Calculated properties

Rh(CH2CHCH2)(CO)2 adsorbed on CO-precovered Rh(111) with 7.9 CO per nm², surface cell area 1.01 nm² / rev-vdW-DF2 / minimum Rh-Rh bond length between adsorbate and surface 2.71 Å / shortest C–Rh bond length between adsorbate and surface 1.97 Å / maximum Rh-C bond length within the adsorbate 2.25 Å / d(C–C) in the adsorbate 1.41 Å / maximum C-O bond length within the adsorbate 1.18 Å